Task: estimate the r2SCAN result for monoclinic AlInN₄ScY in No. 8 (remark: doubtful: it includes the strain energy of another functional's geometry).
Answer: energy of mixing from In2ScAlN4 and Y2ScAlN4 in the Cm structure 32.23 meV/atom